Simulation summary

According to DFT-r2SCAN, Pd₅Si (palladium silicide) (space group #8) has a mean atoms-in-molecules (AIM) basin volume for Pd of 15.5 Å^3 and a mean atoms-in-molecules (AIM) basin volume for Si of 10.2 Å^3.
At the DFT-r2SCAN level, K2TiSi6O15 (space group Cc) shows a m_h* along c of 4.0 m_0 and a m_h* (∥ b) of 5.6 m_0.
According to r2SCAN+U, Na₂CrF₅ (sodium chromium fluoride) (space group #15) has a magnetic moment per atom of 0.38 μB/atom.
According to DFT-r2SCAN, AgMn₄S₈ (silver manganese sulfide) (space group #216) has a magnetic moment per atom of 1.00 μB/atom.
At the DFT-r2SCAN level, the La-Pd-Pt-Al compound La₂PdPt₃Al₄ (space group #115) shows a spectral width of the hyperbolic regime of 0.00 eV and a mean ε2 over 800–2500 nm (interband only, no Drude term) of 39.
At the DFT-r2SCAN level, CaZn₂P₂ (calcium zinc phosphide) (space group #164) shows a DOS effective mass m_d* of the conduction band of 1.2 m_0, a N_c at room temperature of 3.4e+19 cm^-3, a ΔE to next CB of 1.55 eV, an effective mass of a hole (m*_h) of 0.38 m_0, a hole DOS mass m_dh of 0.70 m_0 and an effective density of states in the valence band at room temperature of 1.5e+19 cm^-3.
At the DFT-HSE06 level, TlNiAtO₆ (space group #149) shows a calculated VBM–CBM gap of 0.00 eV.
At the r2SCAN + SOC level, the Mn-Pd-Au compound MnPdAu (space group #8) shows a magnetocrystalline anisotropy constant of 1.52 MJ/m³ and a MCA energy of 0.45 meV per magnetic atom.
According to DFT-r2SCAN, YTiC₂ (yttrium titanium carbide) (space group #194) has an average Y Bader charge of 1.70 e, an average Ti Bader charge of 1.55 e and an average C Bader charge of -1.63 e.
According to DFT-r2SCAN, the Sc-Zn-Al compound Sc₂ZnAl₃ (space group #194) has an ε″ (interband, 0.5 eV) of 65, an ε″ (interband, 0.75 eV) of 45, an ε″ (interband, 1 eV) of 26, an ε″ (interband, 1.25 eV) of 20, an ε″ (interband, 1.5 eV) of 22 and an ε″ (interband, 2 eV) of 22.
According to DFT-r2SCAN, NaMo₃Se₃ (sodium molybdenum selenide) (space group #176) has a modulus of the molybdenum nuclear quadrupole coupling e²Qq/h of 3.47 MHz, a highest-frequency Mo NQR line of 0.945 MHz, a principal component of the electric field gradient at the selenium site of -9.09 ×10²¹ V/m² and a quadrupole asymmetry parameter for selenium of 0.49.
At the DFT-r2SCAN level, Mn₆BP (space group #5) shows a cell volume per atom of 11.6 Å³ per atom.
According to DFT-r2SCAN, Lu₂Ni₂₁B₆ (lutetium nickel boride) (space group #225) has a plasma energy of 2.77 eV, an RMS Fermi velocity of 2.55 ×10⁵ m/s, a ρ_0λ product of 19.7 ×10⁻¹⁶ Ω m² and a degree of spin polarization of the current of 28 %.
According to DFT-HSE06, KGdNiO₃ (potassium gadolinium nickel oxide) (space group #63) has a calculated direct band gap of 3.51 eV.
At the DFT-r2SCAN level, the Co-Ni compound Co₅Ni₃ (space group #119) shows a shear modulus μ of 103 GPa, a Young's modulus E of 267 GPa, a Poisson ratio of 0.30, a crystal density of 9.18 g/cm³, a bulk modulus of 220 GPa and a universal elastic anisotropy index of 1.7.
At the DFT-r2SCAN level, Fe4Ga (space group I4/m) shows a perceptual lightness L* of 78, an a* (CIELAB colour) of 0.00, a b* coordinate in CIELAB colour space of 1 and a chroma in the CIE L*a*b* colour space of 1.
At the DFT-r2SCAN level, Sr₂BN₂F (space group #62) shows a pressure derivative of the band gap of 52.9 meV/GPa, a calculated hydrostatic deformation potential of the gap (dE_g/dlnV) of -3.84 eV, a calculated direct-gap volume deformation potential a_V of -3.84 eV and a bulk modulus of 72.6 GPa.
According to DFT-r2SCAN, Ac2PH2Cl (space group P-3m1) has an Ac 6d electron count per atom (filled states) of 1.8, an Ac 5f electron count per atom (filled states) of 0.4, an occupied Ac 5f band center relative to the valence band maximum of -1.93 eV, a P 3p electron count per atom (filled states) of 3.8, an occupied P 3p band center relative to the valence band maximum of -0.70 eV and a H 1s electron count per atom (filled states) of 1.1.
According to r2SCAN+U shifted to the HSE06 gap, Ba2GaMoO6 (space group I4/mmm) has a calculated absorption onset energy minus bandgap of 1.66 eV, a direct absorption edge (α = 10 μm⁻¹) of 3.27 eV, a direct absorption coefficient at 589 nm of 0.32 per μm and an ideal solar cell efficiency for a 0.5 μm thick absorber with direct absorption only of 3.1 %.
According to r2SCAN+rVV10, Cs₂MgSnBr₆ (cesium magnesium tin bromide) (space group #225) has a Cs 5p electron count per atom (filled states) of 6.0, an occupied Cs 5p band center relative to the valence band maximum of -7.52 eV, a Sn 5s electron count per atom (filled states) of 1.9, an occupied Sn 5s band center relative to the valence band maximum of -4.82 eV, a Sn 5p electron count per atom (filled states) of 1.4 and a Br 4p electron count per atom (filled states) of 5.6.
At the DFT-r2SCAN level, the Zr-Rh-Zn compound Zr₅Rh₄Zn (space group #123) shows an ε″ (interband, 3 eV) of 11 and an ε″ (interband, 5 eV) of 11.
According to r2SCAN shifted to the HSE06 gap, LiCaGaN2 (space group P21/c) has a direct absorption edge (α = 1 μm⁻¹) of 3.53 eV, a calculated absorption onset energy minus bandgap of 0.04 eV, a direct absorption edge (α = 10 μm⁻¹) of 4.25 eV, a direct absorption coefficient at 589 nm of 0.00 per μm and an ideal solar cell efficiency for a 0.5 μm thick absorber with direct absorption only of 1.1 %.
According to DFT-r2SCAN, Ca₂AuN (calcium gold nitride) (space group #63) has a shear modulus μ of 33.7 GPa, a Young's modulus E of 86.2 GPa, a Poisson ratio of 0.28, a crystal density of 6.15 g/cm³, a bulk modulus of 65.1 GPa and a universal elastic anisotropy index of 0.38.
At the DFT-r2SCAN level, the Sr-Cu-Al compound SrCu₃Al₂ (space group #63) shows a Cu 3d electron count per atom (filled states) of 9.8, a Cu 3d-band center vs. E_F (occupied states) of -3.31 eV, an Al 3p electron count per atom (filled states) of 2.9 and an Al 3p-band center vs. E_F (occupied states) of -3.09 eV.